NaAgMnCl$_6$ (C2); r2SCAN+U+rVV10; net spin moment: 0.00 μB per atom
Cs$_2$SnS$_3$ (C2/m); r2SCAN+rVV10; E_above_hull: 0.0 meV/atom; cohesive energy of the solid: 3.54 eV/atom; ρ$_{calc}$: 3.73 g/cc; energy of formation including the spin-orbit interaction: -1.159 eV/atom
Sr$_6$MgAg$_5$ (Immm); DFT-r2SCAN; spectral position of the reflectivity minimum: 600 nm; reflectivity at the bottom of the spectral dip: 38 %
Hf2NiPdCu2In2 (P-4m2); DFT-r2SCAN; hyperbolic bandwidth: 0.00 eV; average imaginary part of the interband relative permittivity (800–2500 nm): 28
C$_{10}$H$_{11}$ClO$_2$ (P$\bar{1}$); r2SCAN+rVV10 shifted to the HSE06 gap; index of refraction at 38° to the a-axis for a wavelength of 589 nm: 1.59; refractive index at 589 nm in a direction 47° from the b axis: 1.82; n (λ = 589 nm, E at 43° to c): 2.04
La$_2$Ni$_2$SbP (P$\bar{6}$m2); DFT-r2SCAN; average imaginary part of the interband relative permittivity (800–2500 nm): 18
Zr2Zn3Al3 (Pmmm); DFT-r2SCAN; formation energy per atom: -0.48 eV/atom
Zr3PdAl3Ge2 (P-62m); DFT-r2SCAN; bulk modulus B$_0$: 131 GPa
LaCuTe$_2$ (P2/m); DFT-HSE06; calculated band gap: 0.96 eV
C$_{14}$H$_8$MnN$_8$ (C2/c); r2SCAN+rVV10; ρ$_{calc}$: 1.62 g/cc
Y$_2$Pd$_2$In (C2/c); DFT-r2SCAN; absorption cross section per particle volume (C$_{abs}$/V) for a small sphere immersed in water, 400 to 700 nm: 26 μm²/μm³; absorption cross section per particle volume (C$_{abs}$/V) for a small sphere immersed in water, 700 to 1350 nm: 5.1 μm²/μm³
RuRhZnGe (F$\bar{4}$3m); DFT-r2SCAN; D(E$_F$): 0.28 per eV per atom